With r2SCAN, we obtain for NiIr7 [Fm-3m, #225] a scattering efficiency of the most intense Raman band of 0 ×10⁻⁹ per cm per sr and a Raman efficiency summed over all modes of 0 ×10⁻⁹ per cm per sr.
With r2SCAN, we obtain for Mn3SnC [Pm-3m] a scattering efficiency of the most intense Raman band of 0 ×10⁻⁹ per cm per sr and a Raman efficiency summed over all modes of 0 ×10⁻⁹ per cm per sr.
Calculations on Fe7Ir [Im-3m, #229] with r2SCAN yield a scattering efficiency of the most intense Raman band of 0 ×10⁻⁹ per cm per sr and a Raman efficiency summed over all modes of 0 ×10⁻⁹ per cm per sr.
Calculations on NbRh3 [Pm-3m] with r2SCAN yield a scattering efficiency of the most intense Raman band of 0 ×10⁻⁹ per cm per sr and a Raman efficiency summed over all modes of 0 ×10⁻⁹ per cm per sr.
With r2SCAN, we obtain for B2 HfRh a scattering efficiency of the most intense Raman band of 0 ×10⁻⁹ per cm per sr and a Raman efficiency summed over all modes of 0 ×10⁻⁹ per cm per sr.
With r2SCAN, we obtain for Cu3Au-type Pd3Sn a scattering efficiency of the most intense Raman band of 0 ×10⁻⁹ per cm per sr and a Raman efficiency summed over all modes of 0 ×10⁻⁹ per cm per sr.
Calculations on rocksalt europium telluride [Fm-3m, #225] with r²SCAN+rVV10 yield a scattering efficiency of the most intense Raman band of 0 ×10⁻⁹ per cm per sr and a Raman efficiency summed over all modes of 0 ×10⁻⁹ per cm per sr.
With r²SCAN+rVV10, we obtain for rocksalt lanthanum antimonide [Fm-3m, #225] a scattering efficiency of the most intense Raman band of 0 ×10⁻⁹ per cm per sr and a Raman efficiency summed over all modes of 0 ×10⁻⁹ per cm per sr.